At the DFT-r2SCAN level, Mg2Pt5Cu (I4/mmm, #139) shows a theoretical E_gap of 0.00 eV.

According to DFT-HSE06, CuScF5 (C2/c, #15) has a theoretical E_gap of 5.15 eV.

At the DFT-HSE06 level, Cs2TlCoF6 (Immm, #71) shows a theoretical E_gap of 2.65 eV.

At the DFT-HSE06 level, HgCdAt4 (P-4m2) shows a theoretical E_gap of 1.48 eV.

At the DFT-HSE06 level, Fr2CuH3 (C2/c, #15) shows a theoretical E_gap of 2.22 eV.

According to DFT-HSE06, Ca2LaCBi (P4/mmm) has a theoretical E_gap of 0.00 eV.

According to DFT-HSE06, AgScP2O7 (C2) has a theoretical E_gap of 4.96 eV.

At the DFT-HSE06 level, C5H3N2S2 (P21, #4) shows a theoretical E_gap of 1.54 eV.

At the DFT-HSE06 level, MgOsF6 (R-3, #148) shows a theoretical E_gap of 2.21 eV.

At the DFT-HSE06 level, NpICl3 (P21/m) shows a theoretical E_gap of 2.03 eV.

At the DFT-HSE06 level, BaCa(HPO4)2 (P21/c, #14) shows a theoretical E_gap of 7.32 eV.

At the DFT-HSE06 level, LaCuGe (P-6m2, #187) shows a theoretical E_gap of 0.00 eV.

At the DFT-HSE06 level, C20H32Cl2MnN4O12 (P-1) shows a theoretical E_gap of 2.51 eV.

At the DFT-r2SCAN level, Sr2Pd3Ge2 (C2/m, #12) shows a theoretical E_gap of 0.00 eV.

According to DFT-HSE06, KCrVBr6 (P-31c, #163) has a theoretical E_gap of 1.82 eV.

At the DFT-HSE06 level, NaAgPdSe2 (Cmc21) shows a theoretical E_gap of 0.53 eV.